Crystal, Symmetry, Case, Theory, Remark, Result
AuAg2In, P-3m1, -, r2SCAN+SOC, doubtful, electronic density of states near the Fermi level (within about 0.4 eV) 0.268 states/eV per atom
B2 PdCu, -, "Pd-site Si (Si_Pd), site fraction 1/16", PBEsol, -, electronic density of states near the Fermi level (within about 0.4 eV) 0.638 states/eV per atom
FeC6Sn2N6, P-3, -, HSE06+D3, -, computed bandgap 4.90 eV
MgAl2GeO6, C2/c, -, DD-r2SCANH, -, computed widest gap in the density of states around EF 6.684 eV; computed gap between the highest occupied and lowest unoccupied levels 6.684 eV
InGa3Sb4Se4Te8, Pm, -, PET-OMAD-S (machine-learned potential), doubtful: it includes the strain energy of another functional's geometry, mixing energy relative to InSbSeTe2 and GaSbSeTe2 in the R3m structure 13.75 meV per atom
MnPd4, I4/m, -, PBEsol, not the ground state, lattice constant a 6.083 Å; c-axis length 3.906 Å; calculated density 11.04 g/cc; average nearest-neighbour interatomic distance 2.716 Å; minimum nearest-neighbour distance 2.716 Å
Ca2VMnO7, Cm, "neutral O monovacancy (v_O) (site 5 of 5), periodic cell with 33 atoms", HISS, -, computed widest gap in the density of states around EF 3.688 eV; computed gap between the highest occupied and lowest unoccupied levels 3.688 eV; net μ_spin per cell 8 μB; largest single-site spin moment (m_max) 2.535 μB
rhombohedral LaNiO3, -, -, r2SCAN+rVV10, -, electronic density of states near the Fermi level (within about 0.4 eV) 0.117 states/eV per atom; spin polarisation of the electronic states near the Fermi level 90.92 %; largest single-site spin moment (m_max) 1.008 μB
Ti2NbCN2(100), I4mm, film thickness 9.1 Å, BLYP, doubtful: it includes the strain energy of another functional's geometry, γ_surf 2.44 J/m²
Hf2VTe6, C2/m, -, HSE06+D3(BJ), -, computed bandgap 0.00 eV
Cs4Na4Tl4BiSb3, R3m, -, PET-MAD-S 1.6 (machine-learned potential), -, Debye characteristic temperature from elastic data 113.4 K
Fe3Ge, Fm-3m, "Co substituting for Ge, 1 in 8", OFR2, doubtful: it includes the strain energy of another functional's geometry, substitution energy 0.28 eV
Ta2Co2Al, P4/mbm, -, LDA, doubtful: it includes the strain energy of another functional's geometry, ΔHf -0.34 eV/atom
Cs2SrSn2S4, C2/m, "Tl substituting for Sn, 1 in 6", r2SCAN+SOC, doubtful: it includes the strain energy of another functional's geometry, substitution energy 0.44 eV
Y2Ni2Cu3(100), C2/m, film thickness 8.8 Å, HSE06, -, electronic density of states near the Fermi level (within about 0.2 eV) 0.391 states/eV per atom
Al5As3Sb2, R3m, "neutral As vacancy (site 2 of 3), 40-atom cell, from the pure elements", mBEEF, doubtful: it includes the strain energy of another functional's geometry, defect formation energy 4.46 eV